Simulation summary

Formula; Space group; Functional; Result
rhombohedral Y₂ScO₃N; R3m, No. 160; r²SCAN; "modulus of rigidity 52 GPa; Young's modulus of elasticity 141 GPa"
rhombohedral Bi₂CdSe₄; R-3m, No. 166; r2SCAN+rVV10; total magnetic moment per atom 0.00 μ_B/atom